First-principles data

DFT-r2SCAN gives TiV3 in Cmcm a magnetisation of 0.28 T and a spin polarisation at Fermi level of -35 %. r²SCAN+U+rVV10 gives K4Ti4OBr12 in C2/m an electrons per atom (filled shells, K 3p) of 6.0, a band centre from the valence band top (filled shells, K 3p) of -13.78 eV, an electrons per atom (filled shells, Ti 3d) of 2.5, a band centre from the valence band top (filled shells, Ti 3d) of -1.96 eV, an electrons per atom (filled shells, O 2p) of 5.0 and a band centre from the valence band top (filled shells, O 2p) of -5.44 eV. DFT-r2SCAN predicts that MgAgAu14 in P4/mmm has a wavelength (dip in reflectance) of 480 nm and a reflectance (dip in reflectance) of 40 %. DFT-r2SCAN gives Ti3AsN in Cmcm a bulk modulus of 185 GPa. DFT-r2SCAN predicts that BaAu9Bi2 in R-3m has a colour CIELAB (L*) of 79, a colour CIELAB (a*) of -2, a colour CIELAB (b*) of 3 and a colour CIELAB (C*) of 4. DFT-r2SCAN gives CaGe(PO4)2 in C2/m an electron density of states mass of 0.80 m_e, an effective density of conduction states at 300 K of 1.8e+19 per cm³, a distance to the next conduction band of 1.95 eV, a hole mass of 2.0 m_e, a hole density of states mass of 3.2 m_e and an effective density of valence states at 300 K of 1.4e+20 per cm³. DFT-r2SCAN predicts that Ti4Au3Sn2 in C2/m has a states at the Fermi level of 0.33 per eV per atom. DFT-r2SCAN gives the 193Ir Mössbauer spectrum of Cr2Os3Ir3 in Pm a mean isomer shift against Ir metal of 0.87 mm/s.